Q: What does rev-vdW-DF2 give for SiOC(CF$_3$)(CHC(CF$_3$)(O)) on the (211) surface of rhodium?
A: The shortest bond from adsorbate O to surface Rh is 2.04 Å, the shortest bond from adsorbate C to surface Rh is 2.11 Å, the shortest bond from adsorbate Si to surface Rh is 2.34 Å, the longest O-C bond length within the adsorbate is 1.43 Å, the longest C-C bond length within the adsorbate is 1.56 Å and the O-Si bond length within the adsorbate is 1.69 Å.